Q: What does HSE06 hybrid DFT give for a Si dangling bond (backed by two Si and one Ge, a model of the Pb1 centre) with added O near the interface of SiO2 on Si0.75Ge0.25(001) pseudomorphic to Si (1.0 Å into the Si0.75Ge0.25 from interface 1) (remark: one site in one model; the passivant also bonds to other atoms; its rebonding leaves an atom further out short of a bond; its depth differs with its charge)?
A: The net magnetic moment (spin only) in charge state 0 is 1 μB, the length of the shortest bond formed by the O atom, with Si, charge state 0 is 1.634 Å, the net atomic charge on the O atom from IAO population analysis, charge state 0 is -0.89 e and the largest atomic Hirshfeld spin population, on Ge, charge state 0 is 0.52 μB.

Q: What does HSE06 hybrid DFT give for a missing Ge atom close to the GeO2/Ge(001) heterointerface (0.1 Å into the amorphous GeO2 from interface 2, at a site bonded to 1 Ge + 3 O) (remark: one site in one model)?
A: The net magnetic moment (spin only) in charge state 0 is 0.00 μB and the shortest distance between neighboring atoms across the vacancy, O-Ge, charge state 0 is 1.78 Å.

Task: estimate the HSE06 hybrid DFT result for interstitial O near the interface of SiO2 on the polar faces of 4H-SiC (0.3 Å into the 4H-SiC from interface 1, the Si face, (0001), of 4H-SiC against SiO2, bonded to 1 C + 1 Si at charge 0, bonded to 4 Si at charge -2) (remark: one site in one model).
Answer: net magnetic moment (spin only) in charge state 0 0.00 μB, length of the shortest bond formed by the O atom, with C, charge state 0 1.437 Å and net atomic charge on the O atom from IAO population analysis, charge state 0 -0.65 e

Q: What does HSE06 hybrid DFT give for interstitial-type O defect near the boundary of non-crystalline Al2O3 on non-crystalline InGaZnO4 (6.0 Å into the amorphous InGaZnO4 from interface 2, bonded to 2 O at charge +2, bonded to 1 Ga + 3 In + 1 Zn at charge -2) (remark: one site in one model; the defect moves or rebonds away from this site)?
A: The net magnetic moment (spin only) in charge state 0 is 0.00 μB, the length of the shortest bond formed by the O atom, with Ga, charge state 0 is 1.807 Å and the net atomic charge on the O atom from IAO population analysis, charge state 0 is -0.81 e.

Q: What does HSE06 hybrid DFT give for near-interface W_Ga with added H in a-SiO2/a-InGaZnO4 (model 2) (1.8 Å into the amorphous InGaZnO4 from interface 1) (remark: one site in one model; the passivant doesn't stay bonded at the defect)?
A: The net magnetic moment (spin only) in charge state +1 is 1 μB and the largest atomic Hirshfeld spin population, on W, charge state +1 is 0.75 μB.

Q: What does HSE06 hybrid DFT give for V_O with 2 H added near the interface of Al2O3 on Ga-terminated GaAs(001) (0.1 Å into the amorphous Al2O3 from interface 1, the upper cation-terminated (001) face of GaAs against Al2O3) (remark: one site in one model)?
A: The net magnetic moment (spin only) in charge state -1 is 1 μB and the largest atomic Hirshfeld spin population, on Ga, charge state -1 is 0.19 μB.

Q: What does HSE06 hybrid DFT give for interstitial H near the interface of Al2O3 on In0.5Ga0.5As(110) (0.1 Å into the In0.5Ga0.5As from interface 2, the lower (110) face of In0.5Ga0.5As against Al2O3, bonded to 1 As at charge +1, bonded to 1 Ga at charge -1) (remark: one site in one model)?
A: The net magnetic moment (spin only) in charge state -1 is 0.00 μB, the length of the shortest bond formed by the H atom, with Ga, charge state -1 is 1.606 Å and the net atomic charge on the H atom from IAO population analysis, charge state -1 is -0.16 e.

Task: estimate the HSE06 hybrid DFT result for interstitial-type In defect near the boundary of non-crystalline HfO2 on non-crystalline InGaZn4O7 (1.6 Å into the amorphous InGaZn4O7 from interface 1, bonded to 5 O at charge +3) (remark: one site in one model).
Answer: net magnetic moment (spin only) in charge state +3 0.00 μB, length of the shortest bond formed by the In atom, with O, charge state +3 2.058 Å and net atomic charge on the In atom from IAO population analysis, charge state +3 1.08 e

Q: What does HSE06 hybrid DFT give for In-on-Hf substitutional defect near the amorphous HfO2/amorphous InGaZnO4 heterointerface (0.4 Å into the amorphous HfO2 from interface 1, at a site bonded to 6 O) (remark: one site in one model)?
A: The net magnetic moment (spin only) in charge state -1 is 0.00 μB, the length of the shortest bond formed by the In atom, with O, charge state -1 is 2.004 Å and the net atomic charge on the In atom from IAO population analysis, charge state -1 is 1.19 e.

Task: estimate the HSE06 hybrid DFT result for an O vacancy near the interface of amorphous La2O3 on amorphous HfO2 (0.4 Å into the amorphous HfO2 from interface 2, at a site bonded to 3 Hf + 1 La) (remark: one site in one model).
Answer: net magnetic moment (spin only) in charge state +1 1 μB, R_min(Hf-Hf) across the vacancy (charge +1) 3.59 Å and largest atomic Hirshfeld spin population, on Hf, charge state +1 0.46 μB

Task: estimate the HSE06 hybrid DFT result for HfO2/GaAs(110) with Ga_As near the interface (7.3 Å into the GaAs from interface 1, the upper (110) face of GaAs against HfO2, at a site bonded to 4 Ga) (remark: one site in one model).
Answer: net magnetic moment (spin only) in charge state -1 1 μB, nearest-neighbor distance of the Ga atom, to Ga, charge state -1 2.388 Å, net atomic charge on the Ga atom from IAO population analysis, charge state -1 -0.28 e and largest atomic Hirshfeld spin population, on Ga, charge state -1 0.21 μB

Q: What does HSE06+D3(BJ) give for substitutional S on the O site near the interface of amorphous HfO2 on monolayer WS2 (6.0 Å into the amorphous HfO2 from interface 1, at a site bonded to 3 Hf) (remark: one site in one model)?
A: The net magnetic moment (spin only) in charge state +2 is 0.00 μB, the length of the shortest bond formed by the S atom, with O, charge state +2 is 1.716 Å and the net atomic charge on the S atom from IAO population analysis, charge state +2 is 0.05 e.

Task: estimate the HSE06 hybrid DFT result for interstitial hydrogen near the interface between SiO2 and Si(111) (5.2 Å into the amorphous SiO2 from interface 1, bonded to 1 H at charge +1, bonded to 1 H at charge -1) (remark: one site in one model; its rebonding leaves an atom further out short of a bond; the defect moves or rebonds away from this site).
Answer: net magnetic moment (spin only) in charge state +1 0.00 μB, nearest-neighbor distance of the H atom, to H, charge state +1 0.743 Å and net atomic charge on the H atom from IAO population analysis, charge state +1 0.01 e

Task: estimate the HSE06 hybrid DFT result for an O vacancy with added F near the SiO2/GaN(1-100) interface (0.7 Å into the amorphous SiO2 from interface 1) (remark: one site in one model).
Answer: net magnetic moment (spin only) in charge state +1 0.00 μB, length of the shortest bond formed by the F atom, with Si, charge state +1 1.664 Å and net atomic charge on the F atom from IAO population analysis, charge state +1 -0.44 e

Q: What does HSE06 hybrid DFT give for C_O + H near the interface of amorphous Al2O3 on amorphous InGa3Zn2O8 (1.0 Å into the amorphous InGa3Zn2O8 from interface 1) (remark: one site in one model; the passivant doesn't stay bonded at the defect)?
A: The net magnetic moment (spin only) in charge state +1 is 0.00 μB.

Task: estimate the HSE06 hybrid DFT result for N on Ge's site with added H near the interface of pseudomorphic Si0.5Ge0.5 on Si(001) (3.1 Å into the Si0.5Ge0.5 from interface 1) (remark: one site in one model).
Answer: net magnetic moment (spin only) in charge state -1 1 μB and largest atomic Hirshfeld spin population, on Ge, charge state -1 0.29 μB

Task: estimate the HSE06 hybrid DFT result for V_C near the interface of Al2O3 on the 4H polytype of SiC, (0001) face (1.4 Å into the 4H-SiC from interface 1, the Si face, (0001), of 4H-SiC against Al2O3, at a site bonded to 4 Si) (remark: one site in one model; the defect moves or rebonds away from this site).
Answer: net magnetic moment (spin only) in charge state +4 0.00 μB and R_min(Si-Si) across the vacancy (charge +4) 2.66 Å

Q: What does HSE06 hybrid DFT give for Pt on Si's site near the interface of pseudomorphic Si0.75Ge0.25 on Si(001) (2.1 Å into the Si0.75Ge0.25 from interface 1, at a site bonded to 4 Si) (remark: one site in one model)?
A: The net magnetic moment (spin only) in charge state -1 is 1 μB, the length of the shortest bond formed by the Pt atom, with Si, charge state -1 is 2.320 Å, the net atomic charge on the Pt atom from IAO population analysis, charge state -1 is 0.26 e and the largest atomic Hirshfeld spin population, on Pt, charge state -1 is 0.23 μB.

Task: estimate the HSE06 hybrid DFT result for O_i near the Al2O3/GaN(0001) interface (5.9 Å into the GaN from interface 1, the Ga face, (0001), of GaN against Al2O3, bonded to 4 Ga at charge +2, bonded to 3 Ga + 1 N at charge 0) (remark: one site in one model).
Answer: net magnetic moment (spin only) in charge state 0 0.00 μB, length of the shortest bond formed by the O atom, with N, charge state 0 1.433 Å and net atomic charge on the O atom from IAO population analysis, charge state 0 -0.50 e

Q: What does HSE06 hybrid DFT give for an N vacancy with added O near the interface of Si3N4 on the polar faces of GaN (3.9 Å into the GaN from interface 1, the Ga face, (0001), of GaN against Si3N4) (remark: one site in one model)?
A: The net magnetic moment (spin only) in charge state +1 is 0.00 μB, the length of the shortest bond formed by the O atom, with Ga, charge state +1 is 2.016 Å and the net atomic charge on the O atom from IAO population analysis, charge state +1 is -0.70 e.

Q: What does HSE06 hybrid DFT give for an O vacancy with added H near the interface of monoclinic HfO2(001) on amorphous SiO2 (0.8 Å into the monoclinic HfO2 from interface 2) (remark: one site in one model)?
A: The net magnetic moment (spin only) in charge state -1 is 0.00 μB, the length of the shortest bond formed by the H atom, with Hf, charge state -1 is 1.913 Å and the net atomic charge on the H atom from IAO population analysis, charge state -1 is -0.29 e.

Q: What does rev-vdW-DF2 on r2SCAN+rVV10 geometries give for one H atom on free-standing monolayer h-BN with a single B vacancy whose 3 rim atoms are replaced by O (where it lands)?
A: The total m_spin is 1 μB.